DFT results

With hybrid DFT (HSE06), we obtain for the (111) surface of Ca2Rh (Fm-3m) (7.9 Å film) a work function of 2.58 eV.